Computed values

Task: estimate the r2SCAN+rVV10 result for Tl3Er2SbS6 (C2/m).
Answer: minimum erbium–sulfur bond distance d$_{min}$ 2.72 angstrom, minimum antimony–sulfur bond distance d$_{min}$ 2.75 angstrom and minimum thallium–sulfur bond distance d$_{min}$ 3.18 angstrom